Calculated properties

Q: What does r2SCAN+U give for CuMg$_4$O$_5$ (C2, monoclinic)?
A: The heat of formation is -2.58 eV/atom.

Q: What does r2SCAN+rVV10 give for the (100) surface of IrSiS (P21/c)?
A: The valence band maximum below the vacuum level is 5.66 eV.

Task: estimate the r2SCAN+rVV10 result for a TiWO$_4$(100) slab (P2$_1$/c, monoclinic).
Answer: E$_{vac}$ − E$_F$ 4.28 eV

Q: What does r2SCAN+U give for La2FeRhO6 (P21/c)?
A: The K$_0$ is 182 GPa.

Q: What does r2SCAN+rVV10 give for Ba3PdO4 (Pnma)?
A: The K$_0$ is 86 GPa.

Q: What does HSE give for LiCuO2 (P21/c)?
A: The heat of formation is -1.06 eV/atom.

Task: estimate the derived from displacements and Berry phases for the dielectric response (r2SCAN+U) result for Na$_2$NiTiO$_4$ (Pbcm, orthorhombic).
Answer: wavenumber of the lowest infrared-active vibration 157 cm⁻¹

Task: estimate the r²SCAN result for Tb5Fe12Sb7 (P4/mmm).
Answer: ρ 7.83 g cm⁻³, decomposition energy (negative if stable) 67 meV atom⁻¹ and D(E$_F$) 0.39 per eV per atom